{"compound": "VBO4", "space_group": "I-4", "method": "r²SCAN+U", "volume [Å³ per atom]": 13.9}
{"compound": "cubic perovskite CsCdBr₃", "space_group": "Pm3̄m", "system": "temperature: 600, bands: hse06, doping: 21", "method": "r²SCAN's bands fitted to HSE06's (with spin-orbit coupling)", "band gap of the bands used, in HSE06 with spin-orbit coupling, negative for an overlap [eV]": 1.82}
{"compound": "trigonal Ru₂IrZnSi₂", "space_group": "P3̄m1", "method": "r²SCAN", "bulk modulus [GPa]": 268}
{"compound": "NOF3", "space_group": "R3m", "method": "the Bethe-Salpeter equation for an X-ray absorption spectrum (on r²SCAN's bands)", "cross-section at the first peak of the O K edge by the Bethe-Salpeter equation [Mb]": 5.27}
{"compound": "orthorhombic ZnIn₂SnP₄", "space_group": "Pmn2₁", "method": "r²SCAN+rVV10", "magnetic moment [μB per atom]": 0.00}
{"compound": "TiTaC2", "space_group": "P42/mmc", "method": "r²SCAN", "spin polarisation of the current, negative for the minority spin [%]": 0.00, "lowest plasma frequency of any direction [eV]": 4.94, "highest plasma frequency of any direction [eV]": 6.31, "resistivity times mean free path [10⁻¹⁶ Ω m²]": 10.5, "resistivity times mean free path, along the best axis [10⁻¹⁶ Ω m²]": 9.5, "resistivity times mean free path, along the worst axis [10⁻¹⁶ Ω m²]": 13.3}
{"compound": "trigonal Pd₄Be₇Si", "space_group": "P3̄m1", "method": "r²SCAN", "bulk modulus [GPa]": 175}
{"compound": "Cs4NiPdSbP3", "space_group": "Amm2", "method": "DD-RSH-CAM with spin-orbit coupling", "calculated excess of the least direct gap over the band gap by DD-RSH-CAM [eV]": 0.36}
{"compound": "CsAl(CN2)2", "space_group": "Fdd2", "method": "r²SCAN", "volume [Å³ per atom]": 20.5}
{"compound": "cubic ErHf₃Ru₄", "space_group": "Im3̄m", "system": "(2 1 1) slab", "method": "r²SCAN", "work function [eV]": 3.79}
{"compound": "rhombohedral K₂Ag₃S₂I", "space_group": "R3̄m", "method": "r²SCAN", "bulk modulus [GPa]": 11}
{"compound": "cubic Sr₆Mg₂₃Ag", "space_group": "Fm3̄m", "method": "a learned potential, quasi-harmonic to first order, on a structure that the potential relaxed and DFT didn't", "mean linear thermal expansion at 300 K by a learned potential [10⁻⁶/K]": 22.9, "mean Grüneisen parameter at 300 K by a learned potential": 1.42, "thermal pressure coefficient at 300 K by a learned potential [MPa/K]": 2.02, "thermal expansion along a at 300 K by a learned potential [10⁻⁶/K]": 22.9, "thermal expansion along b at 300 K by a learned potential [10⁻⁶/K]": 22.9, "thermal expansion along c at 300 K by a learned potential [10⁻⁶/K]": 22.9}
{"compound": "tetragonal Ba₂SiAs₄", "space_group": "I4̄2d", "system": "temperature: 300, bands: hse06, carriers: electrons, doping: 19", "method": "AMSET without the carriers' screening of phonons (r²SCAN's bands fitted to HSE06's, with spin-orbit coupling)", "mobility of electrons at 300 K by AMSET [cm²/(V s)]": 22, "mobility of electrons at 300 K by AMSET along the second-best axis [cm²/(V s)]": 28, "share of polar phonons in the pure crystal's scattering of electrons at 300 K [%]": 98, "rate at which polar phonons scatter electrons in the pure crystal at 300 K [per ps]": 111.8, "mobility with 10¹⁹ electrons per cm³ at 300 K by AMSET [cm²/(V s)]": 19, "conductivity with 10¹⁹ electrons per cm³ at 300 K by AMSET [S/cm]": 31}
{"compound": "monoclinic K₃Y₂ScS₆", "space_group": "C2/m", "method": "r²SCAN with the gap of HSE06, with independent particles", "film's extinction coefficient k at 193 nm": 1.07, "film's refractive index n at 193 nm": 2.27}
{"compound": "cubic Ca₆Sn₂NCl", "space_group": "Fm3̄m", "method": "r²SCAN", "bulk modulus [GPa]": 46}
{"compound": "Sr2BiI", "space_group": "Fd-3m", "method": "HSE", "calculated band gap [eV]": 1.48}
{"compound": "trigonal ScTa₂S₆", "space_group": "P3̄1m", "method": "r²SCAN+rVV10", "spin polarisation of the current, negative for the minority spin [%]": 95, "root-mean-square Fermi velocity [10⁵ m/s]": 1.80, "lowest plasma frequency of any direction [eV]": 1.22, "resistivity times mean free path [10⁻¹⁶ Ω m²]": 45.1, "resistivity times mean free path, along the best axis [10⁻¹⁶ Ω m²]": 40.6, "resistivity times mean free path, along the worst axis [10⁻¹⁶ Ω m²]": 57.8}
{"compound": "hexagonal CrTc₂C₂", "space_group": "P6₃/mmc", "system": "(202̄5) slab, spin-paired calculation", "method": "r²SCAN", "surface energy [J/m²]": 3.39}
{"compound": "tetragonal ordered Mg₀.₅Zn₀.₅Br₂", "space_group": "I4₁cd", "system": "(1 0 0) slab", "method": "r²SCAN", "ionization energy [eV]": 6.74}
{"compound": "trigonal CaO₂", "space_group": "P3₁21", "method": "r²SCAN+rVV10", "volume [Å³ per atom]": 12.6}
{"compound": "monoclinic NaTlGa₂Te₃", "space_group": "C2/m", "method": "r²SCAN+rVV10", "magnetic moment [μB per atom]": 0.00}
{"compound": "orthorhombic Mg₂PbN", "space_group": "Cmcm", "method": "r²SCAN", "volume [Å³ per atom]": 18.5}
{"compound": "tetragonal ordered Sn₀.₂₅Ge₀.₅Si₀.₂₅", "space_group": "I4̄2d", "method": "HSE", "calculated least direct gap [eV]": 1.06}
{"compound": "Cu3Zn", "space_group": "Pm-3m", "method": "r²SCAN", "spin polarisation of the current, negative for the minority spin [%]": 0.00, "lowest plasma frequency of any direction [eV]": 9.14, "highest plasma frequency of any direction [eV]": 9.14, "resistivity times mean free path [10⁻¹⁶ Ω m²]": 7.0, "resistivity times mean free path, along the best axis [10⁻¹⁶ Ω m²]": 7.0, "resistivity times mean free path, along the worst axis [10⁻¹⁶ Ω m²]": 7.0}
{"compound": "orthorhombic Y₃Ni₃InSb₂", "space_group": "Imm2", "system": "(1 0 1) slab, spin-paired calculation", "method": "r²SCAN", "surface energy [J/m²]": 1.33}
{"compound": "orthorhombic BaGa₄Te₇", "space_group": "Pmn2₁", "system": "temperature: 300", "method": "r²SCAN", "lattice thermal conductivity along c at 300 K by the Boltzmann equation in r2SCAN [W/(m K)]": 0.65}
{"compound": "monoclinic AlSiS₃", "space_group": "C2/m", "system": "temperature: 300", "method": "r²SCAN+rVV10", "lattice thermal conductivity along c at 300 K by the Boltzmann equation in r2SCAN [W/(m K)]": 4.38}
{"compound": "MnBe4", "space_group": "R-3m", "method": "r²SCAN", "shear modulus [GPa]": 87, "Young's modulus [GPa]": 208}
{"compound": "trigonal BiAuS₂", "space_group": "P3m1", "method": "HSE", "calculated band gap [eV]": 0.65}
{"compound": "Lu6Th2V5Re3B32", "space_group": "Pm", "system": "temperature: 300", "method": "Boltzmann equation in PET-MAD, on a structure that the potential relaxed and DFT didn't", "mean lattice thermal conductivity at 300 K by the Boltzmann equation in a learned potential [W/(m K)]": 15.17, "lattice thermal conductivity in its best direction at 300 K by the Boltzmann equation in a learned potential [W/(m K)]": 16.31, "lattice thermal conductivity in its worst direction at 300 K by the Boltzmann equation in a learned potential [W/(m K)]": 13.80, "ratio of the best direction's lattice thermal conductivity to the worst's at 300 K by the Boltzmann equation in a learned potential": 1.18, "mean lattice thermal conductivity with one isotope of each element at 300 K by the Boltzmann equation in a learned potential [W/(m K)]": 15.38, "mean width of the phonons, as a share of their frequency, at 300 K by the Boltzmann equation in a learned potential [%]": 0.71}
{"compound": "hexagonal BiHf₄S₃", "space_group": "P6̄m2", "system": "spin-orbit: if heavy", "method": "Ziman's formula (on r²SCAN's electron-phonon coupling, with PBEsol's spin-orbit correction)", "rise of the phonon-limited resistivity with temperature at 300 K in r2SCAN, with any correction for spin-orbit coupling [% per K]": 0.349}
{"compound": "triclinic Bi₄(O₂)F₁₀", "space_group": "P1̄", "system": "(1̄ 1 1) slab", "method": "r²SCAN+rVV10", "remark": "perhaps lowered by a distortion", "surface energy [J/m²]": 0.57}